Calculated properties

rearranged CoOCl₂⁺ → CoOCl + Cl⁺ (gas phase) by ωB97M-V//ωB97X-D3(BJ) (remark: not checked against measurements; the double hybrid and the other functionals disagree; unsure, as CCSD(T) disagrees) => D(0 K) 4.20 eV
unimolecular decomposition MnOCl⁻ → Cl + MnO⁻ in vacuum by ωB97M-V//ωB97X-D3(BJ) (remark: not checked against measurements) => D(0 K) 4.99 eV
the gas-phase dissociation MoCpCl(CO)2⁺ → MoCp(CO)2⁺ + Cl by ωB97M-V//ωB97X-D3(BJ) (remark: not checked against measurements; a ground state's spin is unsure) => D(0 K) 3.72 eV
the gas-phase dissociation Mo(O2CH)3⁻ → Mo(O2CH)2 + O2CH⁻ by ωB97M-V//ωB97X-D3(BJ) (remark: not checked against measurements) => D(0 K) 1.91 eV